Simulation summary

- La2NiZnSb4 (space group P-4m2), -2.4% biaxial strain in the (110) plane: revTPSS density of states within about 0.2 eV of the Fermi level 0.303 states/eV per atom
- CrCoNi2B4 (space group Pm), -0.75% biaxial strain in the (001) plane: GGA-PBEsol density of states within about 0.2 eV of the Fermi level 0.499 states/eV per atom, energy relative to the unstrained cell 1.076 meV/atom, mean in-plane stress, positive in tension -2.856 GPa
- Ag4AsF (space group R-3m), at 2.5 GPa: r²SCAN density of states within about 0.2 eV of the Fermi level 0.154 states/eV per atom
- Hf4ZrC2N3 (space group Imm2), +1% biaxial strain in the (001) plane: GGA-PBEsol density of states within about 0.2 eV of the Fermi level 0.273 states/eV per atom
- PbGeSe3 (space group R3m): LDA density of states within about 0.2 eV of the Fermi level 0.465 states/eV per atom
- FeSe (space group P4/nmm), +3% uniaxial strain along [110]: optB88-vdW (remark: doubtful) density of states within about 0.2 eV of the Fermi level 0.774 states/eV per atom, mean Fermi velocity 2.310 10⁵ m/s, uniaxial stress, positive in tension 3.966 GPa
- InAlAsN (space group Pmm2), -1.5% biaxial strain in the (001) plane: GGA-PBE (remark: doubtful: the k-mesh, or the interpolation on it, may be too coarse) density of states within about 0.2 eV of the Fermi level 0.269 states/eV per atom
- orthorhombic PtSi (space group Pnma): GGA-PBE density of states within about 0.2 eV of the Fermi level 0.241 states/eV per atom
- Li4CaCdGe2 (space group R-3m), +1% biaxial strain in the (0001) plane: GGA-PBEsol density of states within about 0.2 eV of the Fermi level 0.244 states/eV per atom
- CuAl3 (space group P4/mmm): GGA-PBEsol density of states within about 0.2 eV of the Fermi level 0.294 states/eV per atom, mean Fermi velocity 10.37 10⁵ m/s, shear modulus (Hill average) 53.07 GPa, Young's modulus (Hill average) 135.1 GPa, energy relative to the C2/m structure -48.11 meV/atom, Poisson's ratio (Hill average) 0.273
- Mn (space group Im-3m): GGA-PBE density of states within about 0.2 eV of the Fermi level 2.182 states/eV per atom, mean Fermi velocity 3.164 10⁵ m/s
- ZrHfCN (space group Cm), +3% biaxial strain in the (010) plane: GGA-PBE density of states within about 0.2 eV of the Fermi level 0.265 states/eV per atom, energy relative to the unstrained cell 34.82 meV/atom, mean in-plane stress, positive in tension 14.47 GPa
- Ti3MoSi4 (space group Pmmm), -0.75% biaxial strain in the (010) plane: vdW-DF-cx density of states within about 0.2 eV of the Fermi level 0.606 states/eV per atom
- NbRu2Al (space group P4/mmm): GGA-PBE density of states within about 0.2 eV of the Fermi level 0.312 states/eV per atom
- Nb3Cr3C4 (space group P4mm), at 2.5 GPa: AM05 density of states within about 0.2 eV of the Fermi level 0.840 states/eV per atom, spin polarisation near the Fermi level 13.59 %, largest spin moment on one atom 1.968 μB
- ordered Ta0.5Nb0.5As0.5P0.5 (space group Pmm2), -0.75% biaxial strain in the (001) plane: r²SCAN (remark: doubtful) density of states within about 0.2 eV of the Fermi level 0.104 states/eV per atom
- ZrCuPb2 (space group P4/nmm), +1.2% biaxial strain in the (001) plane: LDA density of states within about 0.2 eV of the Fermi level 0.506 states/eV per atom
- ordered In0.25Ga0.75As0.25Sb0.75 (space group R3m): r²SCAN (remark: doubtful) density of states within about 0.2 eV of the Fermi level 0.015 states/eV per atom
- Ga3NPAs (space group P3m1), -1.2% biaxial strain in the (11-20) plane: GGA-PBEsol density of states within about 0.2 eV of the Fermi level 0.085 states/eV per atom, energy relative to the unstrained cell 2.553 meV/atom, mean in-plane stress, positive in tension -2.105 GPa
- ordered Sn0.625Si0.375 (space group P3m1), +0.75% biaxial strain in the (0001) plane: GGA-PBEsol density of states within about 0.2 eV of the Fermi level 0.150 states/eV per atom, energy relative to the unstrained cell 0.875 meV/atom, mean in-plane stress, positive in tension 0.712 GPa
- V2CN (space group P4/mmm): GGA-PBE density of states within about 0.2 eV of the Fermi level 0.669 states/eV per atom, mean Fermi velocity 4.545 10⁵ m/s
- Co7GeSi (space group P3m1): GGA-PBE density of states within about 0.2 eV of the Fermi level 1.124 states/eV per atom, spin polarisation near the Fermi level -58.92 %, largest spin moment on one atom 1.569 μB
- W4Nb3 (space group C2/m): GGA-PBE density of states within about 0.2 eV of the Fermi level 0.489 states/eV per atom
- CoCdSb2S2 (space group Pm), -3% biaxial strain in the (001) plane: LDA density of states within about 0.2 eV of the Fermi level 0.282 states/eV per atom, mean in-plane stress, positive in tension -4.564 GPa